YPd3Au4 (I4/mmm) was studied in DFT (r2SCAN), where its plasma frequency equals 3.72 eV, its root-mean-square Fermi velocity equals 4.22 ×10⁵ m/s, its resistivity–mean free path product (ρλ) equals 17.0 ×10⁻¹⁶ Ω m², its minimum plasma energy ħω_p equals 3.12 eV, its Drude plasma energy (maximum over directions) equals 3.99 eV and its resistivity × MFP along the best axis equals 14.7 ×10⁻¹⁶ Ω m².
Within DFT (r2SCAN), Al3Pt4La2 (Cmce) is found to have a plasma frequency of 2.69 eV, a root-mean-square Fermi velocity of 3.39 ×10⁵ m/s, a resistivity–mean free path product (ρλ) of 25.1 ×10⁻¹⁶ Ω m², a minimum plasma energy ħω_p of 2.39 eV, a Drude plasma energy (maximum over directions) of 3.13 eV and a resistivity × MFP along the best axis of 17.9 ×10⁻¹⁶ Ω m².
Within DFT (r2SCAN), BaCuVS3 (Cmcm) is found to have a plasma frequency of 0.47 eV, a root-mean-square Fermi velocity of 1.58 ×10⁵ m/s, a resistivity–mean free path product (ρλ) of 371 ×10⁻¹⁶ Ω m², a minimum plasma energy ħω_p of 0.27 eV, a Drude plasma energy (maximum over directions) of 0.63 eV and a resistivity × MFP along the best axis of 228 ×10⁻¹⁶ Ω m².
IrNi7Co4 (P-1) was studied in DFT (r2SCAN), where its plasma frequency equals 4.69 eV, its root-mean-square Fermi velocity equals 3.27 ×10⁵ m/s, its resistivity–mean free path product (ρλ) equals 9.42 ×10⁻¹⁶ Ω m², its minimum plasma energy ħω_p equals 4.48 eV, its Drude plasma energy (maximum over directions) equals 4.98 eV and its resistivity × MFP along the best axis equals 8.18 ×10⁻¹⁶ Ω m².
Ru2HfSb (P4/mmm) was studied in DFT (r2SCAN), where its plasma frequency equals 3.78 eV, its root-mean-square Fermi velocity equals 5.03 ×10⁵ m/s, its resistivity–mean free path product (ρλ) equals 19.8 ×10⁻¹⁶ Ω m², its minimum plasma energy ħω_p equals 2.75 eV, its Drude plasma energy (maximum over directions) equals 5.27 eV and its resistivity × MFP along the best axis equals 10.2 ×10⁻¹⁶ Ω m².
Within r²SCAN+rVV10, Bi2Cu2Sr (P2_1/m) is found to have a plasma frequency of 4.30 eV, a root-mean-square Fermi velocity of 7.52 ×10⁵ m/s, a resistivity–mean free path product (ρλ) of 22.2 ×10⁻¹⁶ Ω m², a minimum plasma energy ħω_p of 2.35 eV, a Drude plasma energy (maximum over directions) of 4.99 eV and a resistivity × MFP along the best axis of 16.2 ×10⁻¹⁶ Ω m².
Within DFT (r2SCAN), SrRh2H7 (Cmmm) is found to have a plasma frequency of 4.65 eV, a root-mean-square Fermi velocity of 9.88 ×10⁵ m/s, a resistivity–mean free path product (ρλ) of 22.8 ×10⁻¹⁶ Ω m², a minimum plasma energy ħω_p of 1.00 eV, a Drude plasma energy (maximum over directions) of 7.84 eV and a resistivity × MFP along the best axis of 8.24 ×10⁻¹⁶ Ω m².
Within DFT (r2SCAN), Cu5Au (P4/mmm) is found to have a plasma frequency of 8.04 eV, a root-mean-square Fermi velocity of 10.5 ×10⁵ m/s, a resistivity–mean free path product (ρλ) of 8.37 ×10⁻¹⁶ Ω m², a minimum plasma energy ħω_p of 7.80 eV, a Drude plasma energy (maximum over directions) of 8.49 eV and a resistivity × MFP along the best axis of 8.24 ×10⁻¹⁶ Ω m².